- trigonal CsScInCl6 (P312, No. 149): r2SCAN+rVV10 average volume per atom 34 Å³ per atom
- rhombohedral Lu2GeBr2 (R-3m, No. 166): r2SCAN+rVV10 average volume per atom 27 Å³ per atom
- α-KrF2: r2SCAN+rVV10 average volume per atom 18 Å³ per atom
- Ag12In3Sn (P4/mmm): DFT (r2SCAN) average volume per atom 18 Å³ per atom